Simulation summary

W(NtBu)2(NMe2)2 adsorbed on bare Ir(111) (undissociated, 0.63 molecules/nm²) was studied in r2SCAN+rVV10, where its shortest bond from adsorbate W to surface Ir equals 2.61 Å, its shortest bond from adsorbate N to surface Ir equals 2.13 Å, its largest change in W-N bond length on adsorption equals 0.254 Å, its largest change in C-N bond length on adsorption equals 0.060 Å and its largest change in C-H bond length on adsorption equals 0.016 Å.